{"formula": "KLi6BiO6", "sg": "R-3m", "xc": "r²SCAN", "formation energy per atom [eV per atom]": -1.84}
{"formula": "Cu2In2Se3S", "sg": "C2", "xc": "r²SCAN", "formation energy per atom [eV per atom]": -0.58}
{"formula": "Ge2Se3", "sg": "R-3m", "xc": "r²SCAN+rVV10", "formation energy per atom [eV per atom]": -0.20}
{"formula": "In2GeS4", "sg": "Pnma", "xc": "r²SCAN", "formation energy per atom [eV per atom]": -0.59}
{"formula": "Ag3BiS3", "sg": "R3c", "xc": "r²SCAN", "formation energy per atom [eV per atom]": -0.22}
{"formula": "ScCrO3", "sg": "Pnma", "xc": "r²SCAN+U", "formation energy per atom [eV per atom]": -3.14}
{"formula": "Rb2PdTe2", "sg": "Immm", "xc": "r²SCAN+rVV10", "formation energy per atom [eV per atom]": -0.94}
{"formula": "Mn3As2", "sg": "C2/m", "xc": "r²SCAN", "formation energy per atom [eV per atom]": -0.40}
{"formula": "Ba3Sc2WO9", "sg": "P-3m1", "xc": "r²SCAN", "formation energy per atom [eV per atom]": -3.33}
{"formula": "γ-Sn3N4", "xc": "r²SCAN", "formation energy per atom [eV per atom]": 0.08}
{"formula": "La3CoInS7", "sg": "P63", "xc": "r²SCAN", "formation energy per atom [eV per atom]": -1.80}
{"formula": "BaMn2(PO4)2", "sg": "R-3", "xc": "r²SCAN+U", "formation energy per atom [eV per atom]": -2.71}
{"formula": "CaPbF6", "sg": "Fm-3m", "xc": "r²SCAN", "formation energy per atom [eV per atom]": -2.90}
{"formula": "Ag2CdSiS4", "sg": "I-42m", "xc": "r²SCAN", "formation energy per atom [eV per atom]": -0.56}
{"formula": "CaRu2P2", "sg": "I4/mmm", "xc": "r²SCAN", "formation energy per atom [eV per atom]": -1.03}
{"formula": "Bi4Ir6O19", "sg": "I23", "xc": "r²SCAN", "formation energy per atom [eV per atom]": -0.96}